Simulation summary

[vdW-DF-cx] Hf2ZrAl (#123): density of states within about 0.4 eV of the Fermi level = 0.805 states/eV per atom
[PBEsol] Ru2AlSi (P4/mmm), Ir substituting for Ru, 1 in 16: density of states within about 0.4 eV of the Fermi level = 0.387 states/eV per atom
[HSE06] In3GaN2As2 (#35): density of states within about 0.4 eV of the Fermi level = 0.097 states/eV per atom
[HSE06] Hf2NiSi2 (C2/m) (remark: doubtful: the average over energy may be far from the value at the Fermi level itself, and can even change the other way): density of states within about 0.4 eV of the Fermi level = 0.364 states/eV per atom
[HISS] ZrMo2ReS8 (Pmm2), Bi substituting for Mo (site 2 of 2), 1 in 4: density of states within about 0.4 eV of the Fermi level = 0.212 states/eV per atom
[PBEsol] Pd3InSn2 (#63): density of states within about 0.4 eV of the Fermi level = 0.441 states/eV per atom
[PBEsol] Mg6VFeO8 (#123), neutral O vacancy (next to 2 Fe and 4 Mg), supercell of 32 atoms: density of states within about 0.4 eV of the Fermi level = 0.318 states/eV per atom, spin polarisation near the Fermi level = -2.96 %, net spin moment of the cell = 11.4 μB, largest spin moment on one atom = 2.912 μB
[mBEEF] ScCu6O8 (#225), neutral Sc self-interstitial, supercell of 30 atoms: density of states within about 0.4 eV of the Fermi level = 0.426 states/eV per atom
[r2SCAN] cubic TiAl3, Ti-site Zr, 1 of 8 replaced: density of states within about 0.4 eV of the Fermi level = 0.502 states/eV per atom
[PBEsol] BaAg10Zn2 (#2), neutral Zn vacancy, supercell of 26 atoms: density of states within about 0.4 eV of the Fermi level = 0.326 states/eV per atom
[r²SCAN+SOC] Hf3Rh2CuGaAl2 (Cm): density of states within about 0.4 eV of the Fermi level = 0.332 states/eV per atom
[LDA] orthorhombic NiGe (Pnma): density of states within about 0.4 eV of the Fermi level = 0.328 states/eV per atom
[vdW-DF] BaMgGa (#129), Mg-site In, 1 of 8 replaced: density of states within about 0.4 eV of the Fermi level = 0.649 states/eV per atom
[r2SCAN] HfCoNiGa (F-43m), Hg substituting for Ga, 1 in 8: density of states within about 0.4 eV of the Fermi level = 0.285 states/eV per atom, spin polarisation near the Fermi level = 40.72 %, net spin moment of the cell = 14.95 μB, largest spin moment on one atom = 1.481 μB
[PBEsol] ScHfZr2N (P2/m), Sn substituting for Zr, 1 in 12: density of states within about 0.4 eV of the Fermi level = 0.889 states/eV per atom
[rVV10] Mo3ReS4Se4 (#25), neutral Se vacancy (next to 3 Mo), supercell of 24 atoms: density of states within about 0.4 eV of the Fermi level = 0.371 states/eV per atom